Calculated properties

Task: estimate the DFT-r2SCAN result for ordered ScTe0.5Se0.5 in P-6m2.
Answer: bulk modulus 75 GPa

Q: What does DFT-r2SCAN give for Nb2Rh2InSb in I-42d?
A: The bulk modulus is 167 GPa.